First-principles data

At the r²SCAN+rVV10 level, Sc3Be2Si2As (R-3m) shows a theoretical energy gap of 0.0 eV.

At the GW (G0W0@r²SCAN) level, titanite-type CaAlTaO5 shows a theoretical energy gap of 6.4 eV.

At the HSE06 level, LiGeCl3 (R-3) shows a theoretical energy gap of 4.7 eV.

According to HSE06, NaHgPO4 (Cmcm) has a theoretical energy gap of 2.9 eV.

At the HSE06 level, MgZn2TeO6 (R3) shows a theoretical energy gap of 3.8 eV.

At the G0W0 with spin-orbit coupling level, BiTeO3F (P2_1) shows a theoretical energy gap of 4.5 eV.

At the r²SCAN+D4 level, Zn2SCl2 (I-4m2) shows a theoretical energy gap of 3.6 eV.

According to r²SCAN+rVV10, CaGeP2S6 (R3) has a theoretical energy gap of 1.9 eV.